compound & symmetry & case & method & computed bandgap energy [eV] \\
\hline
Cu3AsS3Se & Amm2 & - & r²SCAN-L & 0.00 \\
α-ruthenocene (C10H10Ru) & - & +3% shear strain between [100] and [001] & r²SCAN50 & 8.44 \\
Ag3K3SbAs & R3m & - & GGA-PBEsol & 1.10 \\
C2N2S2Se & Pnma & +1.2% biaxial strain in the (001) plane & HISS & 3.72 \\